Crystal; Symmetry; System; Theory; Density of states within about 0.4 eV of the Fermi level [states/eV per atom]
Zr6FeGa2; P-62m; germanium substitutional on gallium (GeGa), 1 out of 6; r2SCAN; 0.986